Simulation summary

Task: estimate the r²SCAN result for Mg2Zn4Se4STe (P1).
Answer: electron band mass 0.16 m_0

Q: What does vdW-DF-C09 give for LaCu2InO4 (P-3m1) (remark: doubtful: the gap is so narrow that the bands may be inverted)?
A: The electron band mass is 0.39 m_0.

Q: What does r²SCAN give for NaAlS2 (R3m)?
A: The electron band mass is 0.45 m_0.

Task: estimate the GGA-PBEsol result for BaSrBiF (P4/nmm) (remark: doubtful).
Answer: electron band mass 0.61 m_0

Q: What does vdW-DF-cx give for Be2SnSiAs4 (I-4)?
A: The electron band mass is 0.29 m_0.

Q: What does r²SCAN give for Ti2Pt2GePb (R3m)?
A: The electron band mass is 1.75 m_0.

Q: What does r²SCAN give for Ba2GeTe4 (P2_1/m) (remark: doubtful)?
A: The electron band mass is 0.65 m_0.

Task: estimate the GLLB-SC result for SnSi5 (Cmc2_1).
Answer: electron band mass 0.26 m_0

Task: estimate the r²SCAN result for Ba2MgS3 (P-3m1).
Answer: electron band mass 0.46 m_0

Task: estimate the GGA-PBEsol result for MgGeN2 (I-42d).
Answer: electron band mass 0.23 m_0

Q: What does HISS give for Pb6SeSTe4 (C2/m) (remark: doubtful)?
A: The electron band mass is 0.15 m_0.

Task: estimate the HSE result for Fr2SbIBr4 (I4mm) (remark: doubtful).
Answer: electron band mass 1.68 m_0

Task: estimate the BEEF-vdW result for Li3BiSe3S (Cm).
Answer: electron band mass 0.60 m_0

Q: What does r²SCAN give for CdSnPAs (I2_12_12_1)?
A: The electron band mass is 0.03 m_0.

Q: What does DFT-LDA give for NaBrF4 (I-4)?
A: The electron band mass is 1.98 m_0.

Q: What does SCAN+rVV10 give for K2Li2TiSe4 (C222) (remark: doubtful)?
A: The electron band mass is 1.63 m_0.

Task: estimate the r²SCAN result for K2CaZnF6 (Fm-3m).
Answer: electron band mass 0.54 m_0

Task: estimate the HSE06+D3(BJ) result for LiTeO3F (C2/m).
Answer: electron band mass 0.66 m_0

Task: estimate the GGA-PBEsol result for CsRb3Te4 (Pm).
Answer: electron band mass 0.77 m_0

Task: estimate the SG4 result for K3H2F (Immm).
Answer: electron band mass 0.68 m_0

Q: What does r²SCAN+D3(BJ)-ATM give for Cd3MgS2Se2 (R3m)?
A: The electron band mass is 0.16 m_0.

Task: estimate the MGGAC result for Pt3S4Se2 (P3m1).
Answer: electron band mass 0.31 m_0

Q: What does r²SCAN+D4 give for Cd2Zn3S2Te3 (R3m)?
A: The electron band mass is 0.13 m_0.

Task: estimate the revTPSS result for Sc2In2AlN5 (R-3m).
Answer: electron band mass 0.45 m_0

Q: What does DFT-LDA give for BaRaZrSnO6 (F-43m)?
A: The electron band mass is 0.46 m_0.

Task: estimate the rVV10 result for SbScSeSTe (Cm).
Answer: electron band mass 0.91 m_0

Task: estimate the GGA-PBEsol result for BaSrMgMoO6 (F-43m).
Answer: electron band mass 1.02 m_0

Q: What does r²SCAN give for KMgTeI (P3m1)?
A: The electron band mass is 0.24 m_0.

Task: estimate the HSE result for BaSrAl4O8 (P1).
Answer: electron band mass 0.43 m_0

Task: estimate the r²SCAN result for PbSi5C6 (P-4m2) (remark: doubtful: two programs disagree under PBEsol).
Answer: electron band mass 0.33 m_0

Q: What does HSE06+D3(BJ) give for RaIn2Br6 (R3)?
A: The electron band mass is 0.94 m_0.

Task: estimate the GGA-PBEsol result for RbIrSe2 (P-3m1).
Answer: electron band mass 0.35 m_0